B1 aluminium nitride, Mo-for-Al substitution (Mo_Al), 1 in 27 by DFT-PBEsol → energy of substitution 4.34 eV
ZnHg2Cd5S8 (P1, no. 1), neutral Cd self-interstitial (Cd_i), 32-atom cell by r²SCAN+rVV10 → theoretical largest eigenvalue gap in the neighborhood of the Fermi level 0.627 eV, theoretical energy of the lowest unoccupied state relative to the highest occupied state 0.627 eV
TlHgKTe (F-43m, no. 216) by LAK → electron band mass 0.38 m_0
Sn5Ge7 (P-4m2, no. 115), Sb-for-Ge substitution (Sb_Ge) (site 4 of 4), 1 in 14 by DFT-HSE06 → average DOS within approximately ±0.4 eV of the Fermi level 0.196 states/eV per atom